First-principles data

DFT-r2SCAN run on Ti3N2 (space group I4/mmm) finished: net spin moment = 0.0 μB/atom
r²SCAN+rVV10 run on LiIn2S3I (space group Cm) finished: net spin moment = 0.0 μB/atom
DFT-r2SCAN run on AlPtMg (space group Pnma) finished: net spin moment = 0.0 μB/atom
r²SCAN+rVV10 run on SrSn3S4 (space group Cm) finished: net spin moment = 0.0 μB/atom
DFT-r2SCAN run on MgPd2Tl2Pb (space group R3m) finished: net spin moment = 0.0 μB/atom
DFT-r2SCAN run on Ga3IrSc3Ge2 (space group Ima2) finished: net spin moment = 0.0 μB/atom
DFT-r2SCAN run on MnZrAs (space group P-62m) finished: net spin moment = 0.0 μB/atom
DFT-r2SCAN run on RuSi53 (space group F-43m) finished: net spin moment = 0.0 μB/atom
r²SCAN+rVV10 run on TiO2-II (space group Pbcn) finished: net spin moment = 0.0 μB/atom
DFT-r2SCAN run on PtSc2 (space group P-62m) finished: net spin moment = 0.0 μB/atom
DFT-r2SCAN run on Mg2CaF6 (space group Pnma) finished: net spin moment = 0.0 μB/atom
DFT (LDA) run on RbPbF3 (space group R3c) finished: net spin moment = 0.0 μB/atom
r²SCAN+rVV10 run on tetragonal ferrous selenide finished: net spin moment = 0.0 μB/atom
r²SCAN+rVV10 run on Pb7Tl3Pd6Cs2 (space group Pm) finished: net spin moment = 0.0 μB/atom
DFT-r2SCAN run on WSeBr (space group F-43m) finished: net spin moment = 0.0 μB/atom
DFT-r2SCAN run on CaAuSi (space group Imm2) finished: net spin moment = 0.0 μB/atom
r²SCAN+U+rVV10 run on CrOF (space group P21/m) finished: net spin moment = 1.0 μB/atom
DFT-r2SCAN run on Al6ThNdLa (space group P-3m1) (remark: 4f moments left out) finished: net spin moment = 0.0 μB/atom
DFT-PBE run on Hf2MgLiGe2 (space group P-4m2) finished: net spin moment = 0.0 μB/atom
DFT-r2SCAN run on LaTlTeSe (space group P3m1) finished: net spin moment = 0.0 μB/atom
DFT-r2SCAN run on cubic Laves phase PbAu2 finished: net spin moment = 0.0 μB/atom
DFT-r2SCAN run on MoB2P4 (space group P3m1) finished: net spin moment = 0.0 μB/atom
DFT-r2SCAN run on full-Heusler PbPd2Y finished: net spin moment = 0.0 μB/atom
r²SCAN+rVV10 run on orthorhombic perovskite strontium zirconium oxide (space group Pnma) finished: net spin moment = 0.0 μB/atom